DFT results

| Formula | Space group | Case | Functional | Remark | Isotropic ²⁹Si hyperfine coupling a [MHz] | Axial ²⁹Si hyperfine coupling b (A∥ = a + 2b) [MHz] |
|---|---|---|---|---|---|---|
| 4H-SiC | P63mc | interstitial Mo, 4H polytype, charge +2, spin 1, about Cs symmetry, nucleus: Si with 4 C at 1.86 to 1.88 Å, 3.97 Å from the atom with the most spin | PBEsol on HSE06 geometries | the ground state is unsure; the isotropic part lacks core polarization | 3.62 | 0.11 |